DFT results

bare (111)-oriented copper surface, ordered monolayer of the phosphonic acid C6H2F5O3P (R-PO(OH)2 → RPO3H* + ½ H2, R = pentafluorophenyl), coverage 3.64 molecules nm⁻², 2 per surface cell; optB88-vdW on rev-vdW-DF2 geometries (remark: not checked against measurements; noisy by about 0.05 eV); bare-surface work function Φ0 5.06 eV
bare (111)-oriented iridium surface, ordered monolayer of the thiol C8H18S (R-SH → RS* + ½ H2, R = octyl), coverage 3.93 molecules nm⁻², 1 per surface cell; BEEF-vdW on rev-vdW-DF2 geometries (remark: not checked against measurements); bare-surface work function Φ0 5.72 eV
bare (110)-oriented molybdenum surface, ordered monolayer of the amine C18H39N (R-NH2 → RNH2*, R = octadecyl), coverage 3.58 molecules nm⁻², 1 per surface cell; optB88-vdW on rev-vdW-DF2 geometries (remark: not checked against measurements; noisy by about 0.05 eV); bare-surface work function Φ0 4.84 eV
bare (110)-oriented tungsten surface, ordered monolayer of the carboxylic acid C12H24O3 (R-COOH → RCOO* + ½ H2, R = 11-hydroxyundecyl), coverage 3.54 molecules nm⁻², 1 per surface cell; r²SCAN+rVV10 on rev-vdW-DF2 geometries (remark: not checked against measurements); bare-surface work function Φ0 5.02 eV
bare Ta(110), ordered monolayer of the carboxylic acid C9H18O2 (R-COOH → RCOO* + ½ H2, R = octyl), 4.35 molecules per nm², 1 per cell; optB88-vdW on rev-vdW-DF2 geometries (remark: not checked against measurements; noisy by about 0.05 eV); bare-surface work function Φ0 4.99 eV
bare (111)-oriented gold surface, ordered monolayer of the phosphonic acid C8H19O3P (R-PO(OH)2 → RPO3* + H2, R = octyl), coverage 4.58 molecules nm⁻², 1 per surface cell; optB88-vdW on rev-vdW-DF2 geometries (remark: not checked against measurements; noisy by about 0.05 eV; without the herringbone reconstruction); bare-surface work function Φ0 5.46 eV
bare Ag(111), ordered monolayer of the thiol C12H26S (R-SH → RS* + ½ H2, R = dodecyl), 3.97 molecules per nm², 2 per cell; BEEF-vdW on rev-vdW-DF2 geometries (remark: not checked against measurements); bare-surface work function Φ0 4.67 eV
bare (100)-oriented TiN surface, ordered monolayer of the carboxylic acid C3H6O2 (R-COOH → RCOO* + ½ H2, R = ethyl), coverage 3.74 molecules nm⁻², 1 per surface cell; optB88-vdW on rev-vdW-DF2 geometries (remark: not checked against measurements; noisy by about 0.05 eV); bare-surface work function Φ0 3.20 eV
bare (0001)-oriented ruthenium surface, ordered monolayer of the thiol C12H26S (R-SH → RS* + ½ H2, R = dodecyl), coverage 4.54 molecules nm⁻², 2 per surface cell; optB88-vdW on rev-vdW-DF2 geometries (remark: not checked against measurements; noisy by about 0.05 eV); bare-surface work function Φ0 5.32 eV
bare (0001)-oriented cobalt surface, ordered monolayer of the amine C8H19N (R-NH2 → RNH2*, R = octyl), coverage 5.44 molecules nm⁻², 2 per surface cell; optB88-vdW on rev-vdW-DF2 geometries (remark: not checked against measurements; noisy by about 0.05 eV); bare-surface work function Φ0 5.23 eV